| Compound | Symmetry | Case | Functional | Remark | Result |
|---|---|---|---|---|---|
| alpha-quartz O<sub>2</sub>Si | P3<sub>2</sub>21 | complex formed by a N-for-O substitution and a F interstitial (N<sub>O</sub>–F<sub>i</sub>), μ<sub>tot</sub>(q = 0) = 0 μB, μ<sub>tot</sub>(q = -1) = 1 μB | HISS | a lower electronic state was found; such values missed their lab check | vertical optical transition energy for electron ionization at q = -1 7.83 eV; classical (Franck-Condon) emission energy for radiative hole capture at charge -1 1.14 eV |
| monoclinic O<sub>2</sub>Zr | - | Cr-for-Zr substitution (Cr<sub>Zr</sub>), charge -2, spin 2, about C1 symmetry, nucleus: Zr with 7 O at 2.05 to 2.32 Å, 3.52 Å from the atom with the most spin | DD-PBE0 on HSE06 geometries | hardly checked against measurements for such a metal; the isotropic part lacks core polarization | ⁹¹Zr anisotropic hyperfine coupling constant b (A∥ = a + 2b) -0.18 MHz |
| N adatom on the Si-terminated PtSi(011) surface | - | lattice setting b < a < c, 1.3 × 10¹⁴ N atoms/cm², preferred site | rev-vdW-DF2 | this method missed its lab check on pure metals; metastable, as a structure with a displaced host atom lies lower | E<sub>ad</sub> of N with μ_N = E(NH<sub>3</sub>) − (3/2) E(H<sub>2</sub>) (gas-phase molecules, negative if exothermic) 2.14 eV |
| ZrO2/SiO2 on Si(001) | - | Si atom (bonded to 2 O at 1.63 to 1.64 Å and 2 Si at 2.32 to 2.36 Å; 5.8 Å from the defect's centre; 0.5 Å into the Si from the Si/SiO2 interface at the channel's upper face) at interstitial H (charge -1; 2.8 Å into the amorphous SiO2 from the Si/SiO2 interface at the channel's upper face) in a stack | r²SCAN ΔSCF on HSE06 geometries | atoms' shifts narrowly missed their lab check; one small model of the interface; atoms move off their sites; the frozen core made Si's shifts 12% too large in test molecules | Si 2p chemical shift relative to the same atom in the absence of the defect -0.05 eV |
| reaction AlH2(N(CH3)2)* → AlH2* + N(CH3)2* on Al-terminated D023-ZrAl3(110) | - | - | r²SCAN+rVV10//rev-vdW-DF2 | this method puts whole depositions too far uphill | reaction energy for separately adsorbed reactants and products 0.05 eV |
| orthorhombic HfSi<sub>2</sub> | Cmcm | freestanding (010) thin film (t = 3.16 nm), 21 atomic layers thick, Si surface and Hf subsurface layers on each side, 2.10 Å apart before relaxation | RPBE on rescaled r²SCAN geometries | - | electronic density of states at the Fermi energy, N(E<sub>F</sub>) 0.283 states/(eV atom) |
| In interstitial near the amorphous Al<sub>2</sub>O<sub>3</sub>/amorphous InGaZn<sub>4</sub>O<sub>7</sub> interface | - | 4.6 Å into the amorphous Al2O3 from interface 1, bonded to 5 O at charge +3, bonded to 1 Al + 3 O at charge +1 | DFT-HSE06 | one site in one model | total spin magnetic moment (q = +2) 1 Bohr magnetons; nearest-neighbor distance of the In atom, to O, charge state +2 2.078 angstrom; Q(In) from IAO analysis, charge state +2 0.99 e; max. Hirshfeld spin per atom (In, q = +2) 0.46 Bohr magnetons |
| β-Si3N4(0001) with 6.0 NH2 and 6.0 NH per nm² | - | band of the N-H stretch of weakly hydrogen-bonded NH2 bonded to Si (one mode per cell) at the reacting site before the step N-HfCl2(NH2)* + NH3 → N-HfCl(NH2)2* + HCl (earlier: HfCl4 binds at N-H and loses Cl as HCl, then NH3 replaces the grafted group's Cl with NH2, releasing HCl), 1.5 nm² cell | r²SCAN+rVV10 | such values missed their lab check in r2SCAN+rVV10; rough for a hydrogen-bonded group | anharmonicity-corrected wavenumber (Morse model) 3179 cm⁻¹ |
| As<sub>2</sub>GaIn | - | Ga primary knock-on atom (PKA), CuAu-ordered ZB, knock-on atom with 4 As neighbours, 144-atom box at 0 K, near-[100] recoil (≈3° off), 51° off the nearest bond, undeflected path passing 1.9 Å from the As atom 4.5 Å ahead, single 17.2 eV recoil run | r²SCAN molecular dynamics | - | displacement of the primary knock-on atom from its lattice site at 6.22 fs 0.43 angstrom; displacement of the primary knock-on atom from its lattice site at 7.89 fs 0.54 angstrom; displacement of the primary knock-on atom from its lattice site at 11.29 fs 0.76 angstrom; displacement of the primary knock-on atom from its lattice site at 18.45 fs 1.21 angstrom; displacement of the primary knock-on atom from its lattice site at 26.06 fs 1.65 angstrom; displacement of the primary knock-on atom from its lattice site at 39.85 fs 2.44 angstrom |
| indium gallium oxide (amorphous, 1 In per 1 Ga) | - | O atom (bonded to 1 In and 2 Ga; 3.26 Å from the defect) at an O vacancy (charge 0; the missing O was bonded to 3 In and 1 Ga; nearest metals In at 1.7 Å, In at 2.0 Å, In at 2.4 Å, Ga at 2.4 Å and Ga at 3.4 Å) | DFT-r2SCAN | not checked against measurements; a learned potential made the glass; with the core hole its sign may differ | initial-state O 1s core-level shift (CLS) from the mean O binding energy in the defect-free film -0.68 eV; O 1s binding energy shift in the initial-state approximation, relative to the same atom without the defect -0.22 eV |
| diamond cubic Si | - | complex formed by a substitutional Au impurity and a Cr interstitial (Au<sub>Si</sub>–Cr<sub>i</sub>), μ<sub>tot</sub>(q = 0) = 3 μB, μ<sub>tot</sub>(q = -1) = 4 μB | DD-r²SCAN + one-dimensional multiphonon theory with HSE06 coupling | from an extrapolated curve; such values missed their lab check badly, and real capture can be far faster | σ<sub>n</sub> (direct multiphonon, 300 K, q = 0) 3.8e-15 cm² |
| interstitial N atom in the vicinity of the SiO<sub>2</sub>/Si<sub>3</sub>N<sub>4</sub> interface | - | d = 1.1 Å into a-SiO<sub>2</sub> (interface 2), coordination 1 N + 1 Si for charge +1 and 3 Si for charge -3 | DFT-HSE06 | one site in one model; a metastable level; this method missed its lab check | energy of the vertical 0 → -1 charge transition level measured from the valence band edge of amorphous Si<sub>3</sub>N<sub>4</sub> 2.04 eV; lattice relaxation energy following the vertical 0 → -1 transition 1.52 eV; ΔQ = (Σ m<sub>i</sub> ΔR_i²)^½ between charge states 0 and -1 1.8 amu^½ Å |
| N adatom on Nb(100) | - | - | DFT-PBEsol | not checked against measurements | adsorption energy relative to the free atom (negative = bound) -9.023 eV |
| SiBr<sub>2</sub>Cl<sub>2</sub>(ads) → SiBrCl<sub>2</sub>(ads) + Br(ads) on clean Si-terminated ZrSi<sub>2</sub>(021), axes c < a < b | - | - | RPBE//rev-vdW-DF2 | DFT didn't follow the whole path; the reactant is unbound in this method, so this means little | forward barrier E<sub>a</sub>,fwd, referenced to the adsorbed reactant 0.53 eV |
| Cu(100) (clean surface) | - | N atom (in C6H16NSi; bonded to 2 C and Si) of reacted SiH3(NiPr2) (split into C6H16NSi (on Cu) and H (on Cu)), surface coverage 0.99 nm⁻² | RPBE ΔSCF on r²SCAN+rVV10 geometries | not checked against measurements; other products may be lower | vacuum-referenced N 1s BE shift (adsorbate-free substrate's work function added) from the gas-phase SiH<sub>3</sub>(NiPr<sub>2</sub>) value for N with bonds to 2 C and Si -1.25 eV |
| (0001) surface of ruthenium with every fcc hollow occupied by one hydrogen atom | - | C atom (in C16H40N4Ta, which has no bond to the surface; bonded to 3 H and C; one of 9 alike) of reacted Ta(NtBu)(NEt2)3 (turned into C16H40N4Ta (with H from the slab, with no bond to the surface)), surface coverage 0.63 nm⁻² | r²SCAN on r²SCAN+rVV10 geometries | other products may be lower | Bader charge on C in the ground state 0.05 e; range of initial-state C 1s core-level shifts among like atoms (max − min) 0.72 eV |